Calculated properties

r²SCAN+U shifted to the HSE06 gap gives MnSO4 (space group C2/c) a b-axis refractive index at 589 nm of 1.61, a refractive index at 589 nm in a direction 46° from the a axis of 1.63 and a 589 nm refractive index for polarization 39° off the c-axis of 1.68.